the gas-phase reaction [Zn(OMe)2]2 → 2 Zn(OMe)2 by ωB97M-V//PBE0-D3(BJ) (remark: not checked against measurements) -> G(products) − G(reactants) at 700 K and 1 bar 41 kJ/mol